Simulation summary

Formula & Symmetry & Case & measured & Method & Remark & Result \\
\hline
ZnHgSSe & R3m & - & - & HSE06@PBE & - & computed bandgap energy 1.21 eV \\
AlB2-type titanium diboride & P6/mmm & - & formation enthalpy = -323.8 kJ/mol (298 K) & SCAN & doubtful: it includes the strain energy of another functional's geometry & E$_f$ -1.09 eV per atom \\
W$_2$SeO$_9$ & P4/mmm & external pressure of 1.5 GPa & - & PBE & - & average volume per atom 13.6 A^3/atom \\
Mg$_2$SSe & P4/mmm & [110] axis strained uniaxially by +1.5% & - & PBEsol & - & a-axis length 3.785 Å; c lattice constant 5.299 Å; density 3.494 g/cc; mean nearest-neighbour (NN) spacing 2.649 Å; distance from selenium to the closest atom in its first coordination shell 2.649 Å; first-shell Se bond distance (max.) 2.700 Å \\